Compound	Symmetry	System	Method	Remark	Result
La2RhCuB2N2	P-4m2	-	PET-OMat-S (machine-learned potential)	-	Voigt–Reuss–Hill shear modulus 67.01 GPa; Young's modulus E in the Hill approximation 174.6 GPa; C11 207.1 GPa; C12 133.3 GPa; C13 97.16 GPa; C33 261.2 GPa
diniobium nitride	P42/mnm	-	DFT-PBEsol	-	mean density of states in a window of roughly ±0.2 eV centred on E_F 0.711 states/eV per atom
PbAg2IrF8	P2/m	-	DFT-r2SCAN	-	E_f -1.7 eV/atom
Sc9Al3SO2	P-3m1	-	DFT-r2SCAN	-	mean density of states in a window of roughly ±0.4 eV centred on E_F 0.693 states/eV per atom
SnGeSe2	R-3m	-	DFT-PBEsol	-	volume per atom 24 Å^3/atom
Li2ZnBr2I2	P1	+2% [010] uniaxial strain	MACE-MPA-0 (machine-learned potential)	-	E_strained − E_unstrained 0.445 meV/atom; tension-positive uniaxial stress 0.221 GPa
C34H20F4O2	P-1	at 3 GPa	r²SCAN+D3(BJ)	doubtful	directionally averaged hole effective mass (harmonic mean) 1.360 m_e
In2Al3P4Sb	Imm2	-	PET-OMat-S (machine-learned potential)	-	lowest zone-center optical phonon frequency (negative if imaginary) 59.27 cm-1
CrNi12Sn3	P4/mmm	-	SevenNet-l3i5 (machine-learned potential)	-	bulk modulus B 178 GPa
C8H6Br4	P-1	-	r²SCAN+D4	doubtful	directionally averaged hole effective mass (harmonic mean) 2.366 m_e
CeFeSi	P4/nmm	-	PET-OMat-S (machine-learned potential)	-	volume per atom 18 Å^3/atom
TiMnInC	P63mc	-	DFT-PBEsol	-	shear sound speed (polycrystalline) 3.582 km/s; Debye temperature from elastic constants 499.5 K